Simulation summary

V2CH2 [P-3m1, #164] by phonons alone in r²SCAN, at 300 K -> electron MFP at 300 K from r²SCAN 5.5 nm
Mg10N [C2/m] by phonons alone in r²SCAN, at 300 K -> electron MFP at 300 K from r²SCAN 15.5 nm
Mg2HfB6 [Cmmm, #65] by phonons alone in r²SCAN, at 300 K -> electron MFP at 300 K from r²SCAN 18.8 nm
Ti4C3O [Pm-3m] by phonons alone in r²SCAN, at 300 K -> electron MFP at 300 K from r²SCAN 6.2 nm
PtZn4 [I4/m, #87] by phonons alone in r²SCAN, at 300 K -> electron MFP at 300 K from r²SCAN 12.3 nm
Hf6NbN7 [R-3, #148] by phonons alone in r²SCAN, at 300 K -> electron MFP at 300 K from r²SCAN 2.7 nm
ReB2-type OsB2 by phonons alone in r²SCAN, at 300 K -> electron MFP at 300 K from r²SCAN 3.7 nm
Li2Ni9Ga6Ge2 [R-3m] by phonons alone in r²SCAN, at 300 K -> electron MFP at 300 K from r²SCAN 10.2 nm
ScHfN2 [I4_1/amd, #141] by phonons alone in r²SCAN, at 300 K -> electron MFP at 300 K from r²SCAN 9.6 nm
TiBeGe [P6_3/mmc, #194] by phonons alone in r²SCAN, at 300 K -> electron MFP at 300 K from r²SCAN 15.6 nm
La4Ni5Cu2 [P2/m] by phonons alone in r²SCAN, at 300 K -> electron MFP at 300 K from r²SCAN 5.9 nm
PtIrO2 [R-3m, #166] by phonons alone in r²SCAN, at 300 K -> electron MFP at 300 K from r²SCAN 25.2 nm